Calculated properties

1. orthorhombic ZnO (zinc monoxide) (Imm2, no. 44), N replacing O (N_O), biaxial ε∥ = -4.5% on (110), 6.25% N: DFT (PBEsol) cell length a 3.078 Å, cell length b 3.366 Å, lattice parameter c 4.353 Å, mean distance between the dopant and its 4 nearest neighbours 1.902 Å, change in cell volume per atom -0.107 %
2. Al2Cu (Immm), (001) surface, 16.6 Å film: DFT (PBE) computed E_gap 0.00 eV [lab value: bulk Al2Cu (Al2Cu type, I4/mcm): band gap = 0 eV (a metal, no gap)]
3. PtPd2SeS5, 2D sheet: PET-OMAD-S+D3(BJ) (machine-learned potential) (remark: doubtful: the cell and its end members may not have kept one structure) mixing energy relative to isostructural Pt3SeS5 and Pd3SeS5 sheets -2.445 meV atom⁻¹
4. orthorhombic ruthenium diboride, neutral B interstitial (B_i), calculated in a cell of 24 atoms: WC density of states within about 0.4 eV of the Fermi energy 0.281 states/eV per atom
5. hexagonal MoHfN2 (P-6, no. 174): DFT (PBE) volume per atom 11.6 Å3/atom
6. (10-10)-oriented hexagonal Ni2HfSb surface (P6_3/mmc, no. 194), film 3.6 angstroms in thickness: MACE-MPA-0 (machine-learned potential) surface energy 2.07 J m⁻²
7. MgHfRe2Fe2 (Pm): DFT (PBEsol) ΔHf -0.10 eV atom⁻¹
8. Al2TeSe, Sb replacing Se (Sb_Se) in a sheet, 1 out of 9: PBE0@PBE computed electronic gap between occupied and empty levels 1.488 eV, total magnetization of the cell 1 Bohr magnetons, largest local magnetic moment (spin contribution) 0.198 Bohr magnetons
9. Be2LaYO5 (Cc): HSEsol computed E_gap 6.17 eV
10. Ga2Al2GeO8 (C2/m): MACE-MPA-0+D3(BJ) (machine-learned potential) volume per atom 10.4 Å3/atom
11. (001)-oriented β-elemental tin surface, film 4.0 angstroms in thickness: DFT (PBE) mean nearest-neighbour (NN) spacing 2.986 Å, geometric slab thickness excluding atomic radii 3.023 Å, separation of the closest pair of atoms 2.962 Å
12. Sc2GaN3 (I4/mmm), Zn substituting for Ga, 1 in 5: DFT (PBEsol) cell length a 3.123 Å, lattice parameter c 13.23 Å, mean distance between the dopant and its 6 nearest neighbours 2.280 Å, change in cell volume per atom 0.412 %
13. AlGaSr, (11-20) thin film, ~11 Å thick: DFT (PBEsol) cell length a 4.715 Å, cell length b 7.606 Å, mean nearest-neighbour (NN) spacing 2.816 Å, geometric thickness (center to center of the outermost atoms) 8.822 Å
14. monoclinic PbSO3 (lead sulphite) (P2_1/m, no. 11), (010) surface plane, film 8.1 angstroms in thickness: r2SCAN meta-GGA surface energy 0.49 J m⁻²
15. triclinic LaBN2 (P-1, no. 2): r2SCAN meta-GGA computed widest DOS gap near the Fermi level EF 2.491 eV, computed electronic gap between occupied and empty levels 2.491 eV
16. PtNi3Si4 (Amm2), neutral Ni vacancy (11-fold site), 32-atom cell: DFT (PBEsol) mean outward NN displacement Δr around the defect -0.034 Å, largest displacement of a host atom 0.099 Å
17. (110)-oriented tetragonal AlCuNi surface (I4mm, no. 107), film 10.3 angstroms in thickness: r2SCAN meta-GGA density of states within about 0.2 eV of the Fermi energy 0.485 states/eV per atom
18. monoclinic Ti2ZrHfS8 (P2, no. 3): HSEsol computed E_gap 1.23 eV
19. (110)-oriented orthorhombic NbTiSi4 surface (F222, no. 22), film 4.1 angstroms in thickness: DFT (PBE) density of states within about 0.2 eV of the Fermi energy 0.765 states/eV per atom
20. monoclinic GaIn4P4As (Cm, no. 8), Ge replacing P (Ge_P) (site 1 of 4), 1 out of 12: DFT (PBE) computed electronic gap between occupied and empty levels 0.000 eV
21. trigonal ZrHf5N6 (P-3m1, no. 164), neutral vacant Hf site (Va_Hf) (site 1 of 3), calculated in a cell of 36 atoms: DFT (PBE) density of states within about 0.4 eV of the Fermi energy 0.274 states/eV per atom
22. trigonal PtTiHfSe6 (P3m1, no. 156), neutral vacant Ti site (Va_Ti), relative to the pure elements, supercell of 36 atoms: MACE-MPA-0 (machine-learned potential) (remark: doubtful: it includes the strain energy of another functional's geometry) energy of formation 4.66 eV
23. PtCoGeSi (P4mm): DFT (PBEsol) (remark: doubtful) density of states within about 0.2 eV of the Fermi energy 0.562 states/eV per atom
24. monoclinic Mo2Ta2S5Te3 (Cm, no. 8), In replacing Mo (In_Mo) (12-fold site), with 12.5% indium: PBE+D3(BJ) (remark: doubtful: the average over energy may be far from the value at the Fermi level itself, and can even change the other way) density of states within about 0.4 eV of the Fermi energy 0.411 states/eV per atom